Calculated properties

orthorhombic TaRhSi in Pnma by r2SCAN → Wulff-shape surface energy Σγ_hkl A_hkl/ΣA_hkl 2.58 J/m2, surface area fraction of the dominant form on the equilibrium crystal shape 41 %, ECS flatness 1.03, elongation of the crystal's equilibrium form 1.01, equilibrium morphology sphericity 0.95, formation energy E_f of 5 nm NPs -0.589 eV atom⁻¹
NiPdSi in P-62m by PBEsol → Wulff-shape surface energy Σγ_hkl A_hkl/ΣA_hkl 1.95 J/m2, surface area fraction of the dominant form on the equilibrium crystal shape 51.1 %, ECS flatness 1.02, elongation of the crystal's equilibrium form 1, equilibrium morphology sphericity 0.96, formation energy E_f of 5 nm NPs -0.511 eV atom⁻¹
hexagonal HfIrGa in P-62m by PBEsol → Wulff-shape surface energy Σγ_hkl A_hkl/ΣA_hkl 2.02 J/m2, ECS flatness 1.257, elongation of the crystal's equilibrium form 1, equilibrium morphology sphericity 0.95, formation energy E_f of 5 nm NPs -0.586 eV atom⁻¹
CaF2-type platinum dialuminide by r2SCAN → Wulff-shape surface energy Σγ_hkl A_hkl/ΣA_hkl 1.39 J/m2, ECS flatness 1, elongation of the crystal's equilibrium form 1, equilibrium morphology sphericity 0.93, formation energy E_f of 5 nm NPs -0.774 eV atom⁻¹
LaRh2In2 in P4/nmm, face: (0 0 1) by r2SCAN → Wulff-shape surface energy Σγ_hkl A_hkl/ΣA_hkl 1.04 J/m2, surface area fraction of the dominant form on the equilibrium crystal shape 32 %, ECS flatness 1, elongation of the crystal's equilibrium form 1.08, equilibrium morphology sphericity 0.97, formation energy E_f of 5 nm NPs -0.459 eV atom⁻¹
trigonal Sc6Ni2Pd in P-3m1 by r2SCAN → Wulff-shape surface energy Σγ_hkl A_hkl/ΣA_hkl 1.43 J/m2, surface area fraction of the dominant form on the equilibrium crystal shape 29 %, ECS flatness 1, elongation of the crystal's equilibrium form 1.01, equilibrium morphology sphericity 0.96, formation energy E_f of 5 nm NPs -0.231 eV atom⁻¹
tetragonal ScTiAs in P4/nmm by r2SCAN → Wulff-shape surface energy Σγ_hkl A_hkl/ΣA_hkl 1.44 J/m2, surface area fraction of the dominant form on the equilibrium crystal shape 38 %, ECS flatness 1.179, elongation of the crystal's equilibrium form 1, equilibrium morphology sphericity 0.93, formation energy E_f of 5 nm NPs -0.914 eV atom⁻¹
monoclinic YHf4N6 in C2/m by r2SCAN → Wulff-shape surface energy Σγ_hkl A_hkl/ΣA_hkl 1.28 J/m2, surface area fraction of the dominant form on the equilibrium crystal shape 55 %, ECS flatness 1.324, elongation of the crystal's equilibrium form 1, equilibrium morphology sphericity 0.82, formation energy E_f of 5 nm NPs -1.689 eV atom⁻¹
Fe6Si2B in P-62m by r2SCAN → Wulff-shape surface energy Σγ_hkl A_hkl/ΣA_hkl 2.267 J/m2, surface area fraction of the dominant form on the equilibrium crystal shape 38 %, ECS flatness 1, elongation of the crystal's equilibrium form 1, equilibrium morphology sphericity 0.97, formation energy E_f of 5 nm NPs -0.079 eV atom⁻¹
cubic lanthanum monobismuthide in Fm-3m by PBEsol → Wulff-shape surface energy Σγ_hkl A_hkl/ΣA_hkl 0.541 J/m2, surface area fraction of the dominant form on the equilibrium crystal shape 100 %, ECS flatness 1, elongation of the crystal's equilibrium form 1, equilibrium morphology sphericity 0.81, formation energy E_f of 5 nm NPs -0.886 eV atom⁻¹
calcium ferrite-type strontium scandate by r2SCAN → Wulff-shape surface energy Σγ_hkl A_hkl/ΣA_hkl 1.34 J/m2, surface area fraction of the dominant form on the equilibrium crystal shape 35 %, ECS flatness 1.01, elongation of the crystal's equilibrium form 1.1, equilibrium morphology sphericity 0.941, formation energy E_f of 5 nm NPs -3.514 eV atom⁻¹
rhombohedral Sr3ScCrO6 in R-3c, face: (0 1 2) by r2SCAN → Wulff-shape surface energy Σγ_hkl A_hkl/ΣA_hkl 1.247 J/m2, surface area fraction of the dominant form on the equilibrium crystal shape 47 %, ECS flatness 1, elongation of the crystal's equilibrium form 1.36, equilibrium morphology sphericity 0.93, formation energy E_f of 5 nm NPs -3.014 eV atom⁻¹
orthorhombic ZnGa2GeN4 in Pmn2_1 by r2SCAN → Wulff-shape surface energy Σγ_hkl A_hkl/ΣA_hkl 1.99 J/m2, surface area fraction of the dominant form on the equilibrium crystal shape 38 %, ECS flatness 1.036, formation energy E_f of 5 nm NPs -0.310 eV atom⁻¹